Within rev-vdW-DF2, CH2 on Al-terminated Ni2Al3(10-11) is found to have a d(C_ads–Al_surf), shortest of 2.01 Å and a C–H bond length in the adsorbate of 1.10 Å. Al(CH3CH(CH2)CH3)3F on D023-ZrAl3(110), Al-terminated was studied in rev-vdW-DF2, where its d(C_ads–Al_surf), shortest equals 2.48 Å, its d(F_ads–Al_surf), shortest equals 1.81 Å, its longest Al–C bond in the adsorbed species equals 2.06 Å, its largest C-C bond length inside the adsorbate equals 1.54 Å and its Al–F bond length in the adsorbate equals 1.88 Å. Al(C2H5)3* on RuAl(100) (Al-terminated) with 5.6 Cl per nm² pre-adsorbed (supercell area of 1.07 nm²) was studied in rev-vdW-DF2 (remark: the search may have missed a lower arrangement of the layer), where its d(C_ads–Al_surf), shortest equals 2.06 Å, its longest Al–C bond in the adsorbed species equals 2.29 Å and its largest C-C bond length inside the adsorbate equals 1.54 Å. Within rev-vdW-DF2, CH2CCHNCH2 on the Al/Cu-terminated (101) facet of the θ phase of CuAl2 is found to have a d(C_ads–Al_surf), shortest of 2.05 Å, a d(C_ads–Cu_surf), shortest of 2.01 Å, a d(N_ads–Al_surf), shortest of 1.89 Å, a largest C-C bond length inside the adsorbate of 1.52 Å and a longest C–N bond in the adsorbed species of 1.46 Å.